First-principles data

1. TiMnGa2 (space group Cmmm), +0.75% biaxial strain in the (001) plane: PBEsol net magnetization 0.57 μB per atom
2. Al2SeS, two-dimensional crystal, isotropic in-plane strain of +3%: PET-OMat-S (machine-learned potential) (remark: without LO-TO splitting) highest-frequency Γ mode without LO–TO splitting 440 cm⁻¹
3. LiInPtSn (space group F-43m): PET-MAD-S 1.6 (machine-learned potential) incompressibility 90 GPa
4. layered LiCoO2 (space group R-3m), +1.5% uniaxial strain along [0001]: r²SCANh calculated VBM–CBM gap 3.29 eV
5. rhombohedral AsI3 (space group R-3), uniaxial strain ∥ [1-100]: +2%: rev-vdW-DF2 electron effective mass 0.48 m0
6. MgHfFe2Pt2 (space group Imm2): MACE-MPA-0 (machine-learned potential) incompressibility 174 GPa
7. cubic Na2PtCl6 (space group Fm-3m): PBEsol wavenumber of the lowest-lying optical phonon at the Brillouin zone centre (negative if imaginary) -81.12 cm⁻¹, mean high-frequency relative permittivity 3.620, static refractive index n(0) averaged over directions 1.903, optical anisotropy Δn (n_e − n_o) 0.000
8. cubic BaTiO3, under +2.25% shear between [001] and [110]: PBEsol electron effective mass 0.56 m0; vs measured: BaTiO3 (P4mm): electron mass 6.5 m_e (n-type)